Within r2SCAN+rVV10, RbIn₂TaBr₈ [P2/m] is found to have a Ta–Br nearest-neighbor distance of 2.50 angstrom, an In–Br nearest-neighbor distance of 2.96 angstrom and a Rb–Br nearest-neighbor distance of 3.47 angstrom.

Within HSE06, a substitutional silicon impurity at the gallium site neighboring a missing nitrogen atom in wurtzite GaN is found to have a binding energy (EF at midgap, energy released on pairing) of -1.35 eV, a binding energy (EF at the CBM, energy released on pairing) of -0.14 eV and a binding energy (neutral pair from neutral constituents, energy released on pairing) of -0.14 eV.

A random alloy of Sc₀.₇₅Bi₀.₂₅FeO₃ [R3c] was studied in r2SCAN+U, where its mean first-shell distance R for Bi–O pairs equals 2.33 angstrom and its mean first-shell distance R for Sc–O pairs equals 2.14 angstrom.

Within r2SCAN, a (110)-oriented FeB₂ surface [Pnma] (B termination above FeB) is found to have an outward relaxation of surface B atoms relative to the slab center of -1.13 angstrom.